{"formula": "Mo3Al", "sg": "Pm-3n, No. 223", "case": "hydrogen interstitial, additional low-lying site, H in 4-fold Mo coordination, offset by 1.75 Å from the nearest unrelaxed Mo position", "xc": "r2SCAN", "remark": "not checked against measurements", "ΔE without ZPE vs. the lowest-energy r2SCAN site (H next to 3 Mo and 1 Al) [eV]": 0.05}
{"formula": "α-cristobalite SiO2(101) with 4.9 single silanols per nm²", "case": "reaction O-SiH2(NHtBu)* + NH3 → O-SiH2(NH2)* + tBuNH2 (co-reactant's ligand exchange; following O-H* + SiH2(NHtBu)2 → O-SiH2(NHtBu)* + tBuNH2; the grafted Si is bonded to one O of the surface), 1.63 nm² cell", "xc": "transition-state theory on ωB97M-V//r²SCAN+rVV10", "remark": "r2SCAN+rVV10 missed its lab check on barriers; a higher saddle may lie on the way; a lower path may exist; the products lie above the transition state", "log10 of the reaction rate per free site in s⁻¹ from the gas at 1 Torr and 100 °C": -3.7, "log10 of the reaction rate per free site in s⁻¹ from the gas at 1 Torr and 200 °C": -2.7, "log10 of the reaction rate per free site in s⁻¹ from the gas at 1 Torr and 300 °C": -2.1, "log10 of the reaction rate per free site in s⁻¹ from the gas at 1 Torr and 400 °C": -1.6, "log10[k(100 °C)/s⁻¹], starting from the adsorbed state": -0.4, "log10[k(200 °C)/s⁻¹], starting from the adsorbed state": 2.1}
{"formula": "(2×1)-reconstructed Si(100) carrying one Cl on every dimer atom", "case": "etch step (*Ge)2(*SiCl)SiCl → the surface without it + SiCl2(g) (SiCl2 leaving, with its neighbour's Cl; Ge in place of two of the site's Si neighbours), lateral cell area of 1.18 nm²", "xc": "r²SCAN+rVV10", "remark": "this method missed its lab check on desorption; for the first to leave a perfect terrace", "ΔE_rxn (to separated products) [eV]": 5.24, "product desorption energy [eV]": 0.59}
{"formula": "the reaction CH2CH* → C2H2* + H* on Rh(111)", "xc": "r²SCAN+rVV10//rev-vdW-DF2", "remark": "not checked against measurements; the slab's lower magnetic state isn't used", "ΔEr (each adsorbed species calculated separately) [eV]": -0.46}
{"formula": "adsorbed H2 on a bare β-Ga2O3 (010) surface", "case": "non-dissociative adsorption, θ = 0.73 nm⁻²", "xc": "HSE06-D3//r²SCAN+rVV10", "remark": "the surface is metastable, as it has a lower form; at best metastable, as a reacted form is lower in r2SCAN+rVV10", "adsorption energy (negative if bound) [eV]": -0.26}
{"formula": "aqueous conversion of [Ta(O2)2(OH)2(H2O)]⁻ (distorted pentagonal bipyramidal, singlet, ligand bound by 4 O) to [Ta(O2)2(OH)2(H2O)2]⁻ (dodecahedral, singlet, ligand bound by 4 O)", "case": "balanced by liquid water; ligand, in any protonation state: peroxide", "xc": "LC-ωPBE-D3(BJ)/SMD//B3LYP-D4 with no outer waters", "remark": "not checked against measurements", "ΔG°(25 °C) [kJ mol⁻¹]": 28.0}
{"formula": "VRh3", "sg": "Pm-3m", "xc": "r²SCAN + Boltzmann transport with electron-phonon scattering", "remark": "this method missed its lab check", "ρph(295 K) [micro-ohm cm]": 10.3, "electron mean free path λ at 295 K, from the ρλ product and the phonon-limited resistivity [nm]": 9.01}
{"formula": "InGaZnO4 in the amorphous state", "case": "O atom (bonded to 2 In and 1 Ga; 3.93 Å from the defect) at interstitial H (charge -1; as H on metal; nearest metals Zn at 1.6 Å, Zn at 1.7 Å, In at 3.2 Å, In at 3.2 Å and Ga at 3.3 Å)", "xc": "LAK on r²SCAN geometries", "remark": "such values missed their lab check; a learned potential made the glass; usually not the lowest form at this charge", "¹⁷O QCC (C_Q) [MHz]": 4.11}